Computed values

Calculations on ZnHgMgS3 (P3m1, trigonal) with WC yield a volume per atom of 22.4 Å^3/atom.
With r²SCAN, we obtain for NbTl2O3F (I4mm, tetragonal) (remark: doubtful) an electron effective mass of 0.48 mₑ.
With PET-OMAD-S (machine-learned potential), we obtain for AlGa3BSb5 (R3m, rhombohedral) a compression modulus of 55 GPa.
With OFR2, we obtain for WNb2TaC4 (R-3m, rhombohedral) (R-3m-ordered, unlike-pair fraction 20%) a mean density of states in a window of roughly ±0.4 eV centred on E_F of 0.384 states/eV per atom.